{"formula": "BaSe2S", "sg": "P-42_1m", "xc": "r2SCAN and r2SCAN+rVV10", "remark": "signs depend on the cell's orientation", "electrons' part of the Pockels coefficient (r41) [pm/V]": 0.34, "electrons' part of the Pockels coefficient (r63) [pm/V]": 0.29}
{"formula": "GaCrV3Se8 (gallium chromium vanadium selenide)", "sg": "R3m", "xc": "r2SCAN", "nearest neighbours (Ga–Se) [Å]": 2.42, "nearest neighbours (V–Se) [Å]": 2.45, "nearest neighbours (Cr–Se) [Å]": 2.50}